Sm$_2$Te$_2$S (Cmcm, #63) | r2SCAN+rVV10 | ΔE(VB1–VB2): 0.47 eV